DFT results

[DFT-LDA] CoPtPd2Si4 in Pm (remark: doubtful: it includes the strain energy of another functional's geometry): heat of formation = -0.65 eV/atom
[r2SCAN meta-GGA] trigonal Si2SeCTe5 in P3m1 (remark: doubtful: it includes the strain energy of another functional's geometry): heat of formation = 0.58 eV/atom
[DFT-LDA] Rb2Na2PBr in P4mm: heat of formation = -0.95 eV/atom
[PET-OMat-S (machine-learned potential)] Rb4CuBiBr3 in P-6m2: heat of formation = -1.05 eV/atom
[GGA-PBEsol] trigonal RuCoNiSi6 in P3m1: heat of formation = -0.47 eV/atom
[LAK] tetragonal Pb4HgSe5 in I4/mmm (remark: doubtful: it includes the strain energy of another functional's geometry): heat of formation = -0.48 eV/atom
[PBE+U] LiV8O13 in P1: heat of formation = -2.46 eV/atom
[PET-OMat-S (machine-learned potential)] orthorhombic TiBrCl in Imma: heat of formation = -1.10 eV/atom
[r2SCAN meta-GGA] trigonal ZrMoN2 in P-3m1 (remark: doubtful: it includes the strain energy of another functional's geometry): heat of formation = -0.94 eV/atom
[PET-OMat-S (machine-learned potential)] InGaAl2Sb4 in P-4m2: heat of formation = -0.13 eV/atom
[TPSS] monoclinic CdSnO3 in C2/m (remark: doubtful: it includes the strain energy of another functional's geometry): heat of formation = -1.45 eV/atom
[PET-OMat-S (machine-learned potential)] monoclinic Mo4GaSe4S4 in Cm: heat of formation = -0.67 eV/atom
[GGA-PBE] monoclinic Ta5TiC6 in C2/m (remark: doubtful: it includes the strain energy of another functional's geometry): heat of formation = -0.72 eV/atom
[DFT-LDA] orthorhombic Au4CuIn2Sn in Pmm2 (remark: doubtful: it includes the strain energy of another functional's geometry): heat of formation = -0.09 eV/atom
[PBE+U] GdPt2Al3 in P6/mmm: heat of formation = -1.01 eV/atom
[PET-OMat-S (machine-learned potential)] monoclinic FeNiGeSi in P21: heat of formation = -0.32 eV/atom